First-principles data

At the r²SCAN+rVV10 level, Sc5GeTe5 (C2/m) shows a ΔEf of -1.35 eV atom⁻¹.
According to r2SCAN, Pd2GaAl2 (P-3m1) has a hyperbolic bandwidth of 0.00 eV and an average interband ε₂ between 800 and 2500 nm of 13.
At the HSE06 level, KReF6 (R-3m) shows a theoretical bandgap of 1.79 eV.
According to r2SCAN, Y5Fe2B6 (R-3m) has a smallest boron–boron separation d_min of 1.79 angstrom, a nearest-neighbour bond length d(Fe–B) of 2.13 angstrom, a nearest-neighbour bond length d(Y–B) of 2.65 angstrom and a nearest-neighbour bond length d(Y–Fe) of 2.86 angstrom.
At the r²SCAN shifted to the HSE06 gap level, LaTeO4F (C2/m) shows a refractive index for 589 nm light polarised parallel to the b-axis of 1.68, a refractive index n at 32° from [100] (λ = 589 nm) of 1.74 and a n(589 nm) at 48° from c of 1.76.
At the r2SCAN level, MnPd3Pt2 (Cmmm) shows an electric field gradient Vzz at Mn of -0.59 ×10²¹ V/m², an asymmetry parameter η of the Mn EFG tensor of 0.72, a Mn quadrupolar coupling magnitude of 4.73 MHz and a frequency of the uppermost Mn NQR line of 1.31 MHz.
At the r²SCAN shifted to the HSE06 gap level, CaAgF6 (P-1) shows a refractive index n at 48° from [100] (λ = 589 nm) of 1.93, a refractive index at 589 nm for light polarized at 42° to b of 1.97 and a n(589 nm) at 51° from c of 4.43.
According to r2SCAN, SrAu2Zn3 (C2/m) has an unscreened intraband plasma energy of 4.59 eV, an unscreened plasma energy (minimum over polarisation directions) of 2.90 eV, a lowest plasmon excitation energy of 10.07 eV, a plasmonic quality factor −ε1/ε2 at 633 nm of 0.96, a fraction of incident sunlight absorbed by an opaque specimen of 26 % and a daylight transmittance of a 10 nm film of 28 %.
At the r²SCAN+rVV10 level, C4H14Cl2N2OV (C2/c) shows a μ_0M_s of 0.050 T.
According to r2SCAN, La2FeGa6 (Fm-3m) has a magnetic moment on the iron atom of 2.77 Bohr magnetons.
According to r2SCAN, Mn2Fe3 (P4/mmm) has a μ_0M_s of 0.47 T and an electron spin polarisation at εF of -38 %.
According to GW (G0W0 from r²SCAN), ordered Mg0.25Hg0.25Zn0.5S (I-42m) has a theoretical minimum direct energy gap of 3.06 eV, a Z_VBM of 0.77, a renormalisation factor Z at the conduction-band minimum of 0.80, a theoretical energy gap including spin-orbit interaction of 3.04 eV and a theoretical smallest direct gap including spin–orbit coupling (SOC) of 3.04 eV.
At the HSE06 level, Rb2Np2O7 (Imma) shows a theoretical bandgap of 3.48 eV.
According to r²SCAN+U, Bi6CoO8(SO4)2 (C2) has an average on-site plus induced spin moment μs per Co of 3 Bohr magnetons.
According to r2SCAN, CaAg2GeF8 (P2/m) has an elastic stiffness constant C11 of 27.1 GPa, an elastic stiffness constant C12 of 26.9 GPa, an elastic stiffness constant C13 of 25.1 GPa, an elastic stiffness constant C22 of 103 GPa, an elastic stiffness constant C23 of 32.9 GPa and an elastic stiffness constant C33 of 60.8 GPa.
According to r2SCAN, TmRu2Si2 (I4/mmm) has a ρλ figure of merit along the worst transport axis of 15.7 ×10⁻¹⁶ Ω m².
At the r2SCAN level, titanite-type CaAlSiO4F shows a G of 82.7 GPa, a Young's modulus E of 207 GPa, a Poisson's ratio ν of 0.25, a density ρ of 3.44 g/cm^3, a modulus of hydrostatic compression of 134 GPa and a universal elastic anisotropy (AU) of 0.93.
At the r²SCAN+rVV10 level, CrGeOS (Imm2) shows a Cr 3d projected DOS at the Fermi level (states/eV per Cr atom) of 0.78, a Ge 4s projected DOS at the Fermi level (states/eV per Ge atom) of 0.048, a Ge 4p projected DOS at the Fermi level (states/eV per Ge atom) of 0.23, an O 2p projected DOS at the Fermi level (states/eV per O atom) of 0.14 and a S 3p projected DOS at the Fermi level (states/eV per S atom) of 0.17.
According to r2SCAN, Mo3Ni (Cmmm) has a volume of 14.3 Å^3/atom.
At the r2SCAN level, Sc3FeIn3Ge2 (P-62m) shows a Sc 3d projected DOS at the Fermi level (states/eV per Sc atom) of 0.60, a Fe 3d projected DOS at the Fermi level (states/eV per Fe atom) of 1.54, an In 5s projected DOS at the Fermi level (states/eV per In atom) of 0.024, an In 5p projected DOS at the Fermi level (states/eV per In atom) of 0.14, a Ge 4s projected DOS at the Fermi level (states/eV per Ge atom) of 0.004 and a Ge 4p projected DOS at the Fermi level (states/eV per Ge atom) of 0.053.
At the r2SCAN level, A15 Mo3Ir shows an abs. cross section per particle volume (small sphere in water, 400–700 nm) of 8.5 μm²/μm³ and an abs. cross section per particle volume (small sphere in water, 700–1350 nm) of 2.5 μm²/μm³.
At the r2SCAN level, Ba3InIr2O9 (P63/mmc) shows a ħω_p of 0.51 eV, a Fermi velocity vF (rms) of 0.85 ×10⁵ m/s, a ρλ of 173 ×10⁻¹⁶ Ω m², a minimum plasma frequency of 0.36 eV, a largest principal plasma frequency of 0.56 eV and a figure of merit ρλ along the optimal transport axis of 137 ×10⁻¹⁶ Ω m².
At the HSE06 level, Tl3CdFe2F9 (C2) shows a theoretical minimum direct energy gap of 2.56 eV and a theoretical energy gap including spin-orbit interaction of 2.39 eV.
At the r2SCAN level, Y3ZnGa3Ge2 (P-62m) shows a reflectance at 450 nm of 59 %, a reflectance at 550 nm of 55 %, a reflectance at 633 nm of 54 % and a reflectance at 650 nm of 54 %.